H$_2$* → 2 H* on F-precovered Mo(110) (7.1 F/nm²), slab area 1.12 × 10⁻¹⁴ cm² per cell by harmonic transition-state theory on rev-vdW-DF2 (remark: this method missed its lab check on clean surfaces' barriers; the saddle has no imaginary mode on a rigid slab; the saddle is mainly another motion than the bond's breaking) → log10 k$_b$ (s⁻¹ per site, unit coverages) at 300 °C 5.6, log10 of the reactive sticking coefficient at 300 °C, neglecting site blocking by the layer -2.1
Ru(C$_2$H$_5$)Cl(CO)$_3$* dissociation into RuCl(CO)$_3$* and C$_2$H$_5$* on Ru(0001) by harmonic transition-state theory on r²SCAN+rVV10//rev-vdW-DF2 (remark: the same calculation in rev-vdW-DF2 missed its lab check on barriers; only an estimate, as no saddle converged) → log10 k$_b$ (s⁻¹ per site, unit coverages) at 300 °C -4.6
the reaction Mo((CH3)3CNH)(NH2)* → Mo(NH2)* + (CH3)3CNH* on Mo/N-terminated β-Mo2N(001) by harmonic transition-state theory on optB88-vdW//rev-vdW-DF2 (remark: the same calculation in rev-vdW-DF2 missed its lab check on barriers) → log10 k$_b$ (s⁻¹ per site, unit coverages) at 300 °C 11.8
NH$_3$* + I* -> NH$_2$* + HI* step on the Si-terminated tetragonal MoSi$_2$(112) slab by harmonic transition-state theory on RPBE//rev-vdW-DF2 → log10 k$_b$ (s⁻¹ per site, unit coverages) at 300 °C 12.2
Zn(C$_2$H$_5$)Cl* dissociation into ZnCl* and C$_2$H$_5$* on Rh(111) by harmonic transition-state theory on rev-vdW-DF2 (remark: this method missed its lab check on barriers; only an estimate, as no saddle converged; a reactant or product has no intact minimum) → log10 k$_b$ (s⁻¹ per site, unit coverages) at 300 °C 7.1
reaction Ti(N(CH3)2)2Cl2* + Al(N(CH3)2)2* → Al(N(CH3)2)2Cl* + Ti(N(CH3)2)2Cl* on Al-terminated γ-TiAl(110) by harmonic transition-state theory on r²SCAN+rVV10//rev-vdW-DF2 (remark: the same calculation in rev-vdW-DF2 missed its lab check on barriers; the energy of spin polarization is rev-vdW-DF2's; close to its periodic image, so may depend on the cell's size; the slab's lower magnetic state isn't used) → log10 k$_b$ (s⁻¹ per site, unit coverages) at 300 °C 5.9
the reaction SiH2I2* → SiHI2* + H* on Si-terminated C49-TiSi2(021) (axes a < c < b) by harmonic transition-state theory on r²SCAN+rVV10//rev-vdW-DF2 (remark: the same calculation in rev-vdW-DF2 missed its lab check on barriers; the surface itself rearranges; it probably has a faster way to split; the saddle is mainly another motion than the bond's breaking; further bonds break past the saddle) → log10 k$_b$ (s⁻¹ per site, unit coverages) at 300 °C -0.9
elementary step Ni(CH$_3$N(CH$_2$)CH$_2$CH$_2$N(CH$_3$)CH$_3$)(ads) → Ni(ads) + CH$_3$N(CH$_2$)CH$_2$CH$_2$N(CH$_3$)CH$_3$(ads) on the mixed Ni/Si-terminated NiSi(111) surface by harmonic transition-state theory on r²SCAN+rVV10//rev-vdW-DF2 (remark: the same calculation in rev-vdW-DF2 missed its lab check on barriers; the surface itself rearranges; a lower minimum than the products' lies just after the saddle) → log10 k$_b$ (s⁻¹ per site, unit coverages) at 300 °C 10.0
reaction Co(tmeda)Cl* + Al(CH3)3Cl* → Co(tmeda)(CH3)Cl* + Al(CH3)2Cl* on Al/Co-terminated CoAl(110), tmeda: tetramethylethylenediamine by harmonic transition-state theory on optB88-vdW//rev-vdW-DF2 (remark: the same calculation in rev-vdW-DF2 missed its lab check on barriers; only an estimate, as no saddle converged) → log10 k$_b$ (s⁻¹ per site, unit coverages) at 300 °C 6.2